DFT results

With PBEsol, we obtain for half-Heusler TiPtGe in F-43m (+2.4% biaxial strain in the (110) plane) (remark: doubtful) an effective mass of electrons of 0.51 m₀.

With r²SCAN, we obtain for Pd2CrTe4 in C2/m, #12 (spins parallel) a max. atomic spin moment m_s of 3.263 μB.

With r²SCAN, we obtain for corundum-type vanadium(III) oxide (+1% biaxial strain in the (11-20) plane) an ε_⊥ (normal to the (11-20) plane) of -1.451 %.

With v2-sregTM, we obtain for C10H6P4O4 in Fmmm a harmonic mean of the directional hole effective masses of 0.225 m₀.

With PBEsol, we obtain for Hg2Zn3S3Te2 in R3m, #160 a volume of 25.1 Å³/atom.

With PET-MAD-S 1.6 (machine-learned potential), we obtain for Hg4SrAs2 in R-3m, #166 a volume of 25.3 Å³/atom.

With rigid-ion Morse (force field), we obtain for dibarium trisilicate (Ba2Si3O8) in C2/m, #12 (remark: without LO-TO splitting) a highest Γ-point phonon frequency of 1006 cm⁻¹.

With vdW-DF, we obtain for VSn2S4Se2 in C2/m, #12 a magnetic moment per atom of 0.12 μB per atom.

With PBEsol+SOC, we obtain for Cu3Ga in Fm-3m, #225 a ΔH_f of -0.10 eV atom⁻¹.

With rVV10, we obtain for C18H10Cl2O2Se2 in P-1 a calculated band gap of 1.08 eV.

With PBEsol, we obtain for Tl5Br4I in C2/m, #12 (remark: doubtful) an effective mass of electrons of 0.28 m₀.

With RPA@r²SCAN, we obtain for lithium niobate (LiNbO3) in R3m, #160 a ΔH_f of -2.60 eV atom⁻¹. In experiments on LiNbO3 (hexagonal, R3c), the formation enthalpy is -1365.2 kJ/mol (298 K).

Calculations on RuCo2NiPtAl5 in Amm2, #38 with HSE06 yield a volume of 12.4 Å³/atom.

Calculations on Mn2GaAl in P4/mmm, #123 with HSE03 yield a magnetic moment per atom of 1.69 μB per atom.

With PBEsol, we obtain for RbLi3Ga4H4 in Pm, #6 a volume of 18.1 Å³/atom.

With LDA, we obtain for Zr4SnSe6Te4 in P3m1 (remark: doubtful: it includes the strain energy of another functional's geometry) a ΔH_f of -1.00 eV atom⁻¹.

Calculations on Ga5Al3TeSe7 in P3m1 (-2.25% biaxial strain in the (0001) plane) with rev-vdW-DF2 yield an elastic strain energy of 9.266 meV/atom and a half-trace of the in-plane stress tensor (compression negative) of -2.589 GPa.

With PBEsol, we obtain for NaKMg2BiSb in Aem2 a volume of 30.2 Å³/atom.

With rVV10, we obtain for bromoform (CHBr3) in P63, #173 (at 4 GPa) an effective mass of electrons of 0.84 m₀.

Calculations on tin antimonide (SnSb) in Pmna, #53 with r²SCAN yield a ΔH_f of 0.15 eV atom⁻¹.

With rVV10, we obtain for Pd4Ag5 in Immm, #71 a calculated band gap of 0.00 eV.

With r²SCAN+rVV10, we obtain for RuNb3 in P21/m (on the lattice of RuMo3) a calculated band gap of 0.00 eV.

With PBEsol, we obtain for Ba2RhPdSn4 in Amm2, #38 (+1.5% biaxial strain in the (100) plane) (remark: doubtful: the k-mesh, or the interpolation on it, may be too coarse) a DOS within ~0.2 eV of E_F of 0.457 states/eV per atom.

Calculations on GdYO4 in C2/m, #12 (C2/m order with 64% unlike pairs) with MACE-MPA-0 (machine-learned potential) yield a bulk modulus of 150 GPa.